DFT results

Q: What does HSE06 give for trigonal IrMn₂O₉Sr₃ in P3̄m1, #164?
A: The calculated energy gap for one spin direction is 4.54 eV.